{"compound": "AsP2Se6Tl", "space_group": "P2_1", "method": "r2SCAN", "average electron effective mass [m_e]": 0.52}
{"compound": "Cd3Zn2Se3S2", "space_group": "Cm", "method": "PBEsol", "average electron effective mass [m_e]": 0.09}
{"compound": "TiTaNbIr", "space_group": "F-43m", "system": "(110) surface, 13.4 Å film", "method": "SevenNet-0 (machine-learned potential)", "surface energy [J m-2]": 1.97}
{"compound": "MoRuVW(110) surface", "space_group": "F-43m", "system": "t_film = 6.5 Å", "method": "HSE06", "vacuum work function [eV]": 4.80}
{"compound": "PbHg4Se5", "space_group": "Imm2", "method": "HSE06", "ΔHf [eV/atom]": -0.32}
{"compound": "W3MoS7Se", "space_group": "Pm", "system": "sheet, 2 layers", "method": "HSE06@PBE", "calculated lowest direct band-gap energy E_dir [eV]": 1.973}
{"compound": "CaLa2Ru(100) surface", "space_group": "C2/m", "system": "t_film = 6.3 Å", "method": "PBEsol", "average DOS within approximately ±0.2 eV of the Fermi level [states/eV per atom]": 0.812}
{"compound": "Cs2H6Si(110) surface", "space_group": "Fm-3m", "system": "t_film = 11.8 Å", "method": "LDA", "remark": "doubtful: it includes the strain energy of another functional's geometry", "surface energy [J m-2]": 0.24}
{"compound": "Ti5Pd", "space_group": "Cmmm", "system": "(100) surface, 6.6 Å film", "method": "HSE06", "vacuum work function [eV]": 4.27}
{"compound": "CdK2S4Sn(001) surface", "space_group": "I-42m", "system": "t_film = 16.8 Å", "method": "HSE06", "mean nearest-neighbour (NN) spacing [Å]": 2.617, "separation of the film's two opposite outermost atomic planes [Å]": 16.38, "shortest nearest-neighbor distance [Å]": 2.365}
{"compound": "LaZr4Se8", "space_group": "R-3m", "system": "Te substituting for Se (3-fold site), 1 in 16", "method": "HSE06", "average DOS within approximately ±0.4 eV of the Fermi level [states/eV per atom]": 0.329}
{"compound": "LaMgNO(100) surface", "space_group": "Pca2_1", "system": "t_film = 14.2 Å", "method": "HSE06", "surface energy [J m-2]": 0.82}
{"compound": "A15 AuTa3", "system": "Mo-for-Ta substitution, 1/24 substitution", "method": "r2SCAN", "substitutional energy [eV]": 0.13}
{"compound": "AlCoCr2Y2", "space_group": "C2/m", "method": "PBEsol", "V/N [Å^3/atom]": 16.4}
{"compound": "Au2La(110) surface", "space_group": "Imma", "system": "t_film = 3.9 Å", "method": "r2SCAN", "average DOS within approximately ±0.2 eV of the Fermi level [states/eV per atom]": 0.786}
{"compound": "HfSSe3Ta", "space_group": "Pm", "system": "free-standing 2D crystal, 1 layer thick", "method": "rev-vdW-DF2", "average DOS within approximately ±0.2 eV of the Fermi level [states/eV per atom]": 0.355}